{"formula": "RhAl4Ge", "sg": "I41/amd", "xc": "GGA-PBEsol", "formation energy [eV/atom]": -0.42}
{"formula": "S", "sg": "C2/c", "xc": "PBEsol+D3(BJ)", "electron effective mass [m_e]": 0.30}
{"formula": "Ge3Si2C", "sg": "P3m1", "case": "(11-20) surface plane, 9.2-Å-thick slab", "xc": "GGA-PBEsol", "work function [eV]": 4.47}
{"formula": "AcPtI", "case": "neutral Pt vacancy in a sheet, 24-atom cell", "xc": "GAM", "ionization potential [eV]": 4.15}